Simulation summary

Compound & Symmetry & System & Functional & Ionisation energy [eV] \\
\hline
Ba3CaO4 & Amm2 & (100) surface, top layer Ba2O2, then BaCaO2, from the bulk band edges & DFT-r2SCAN & 2.71 \\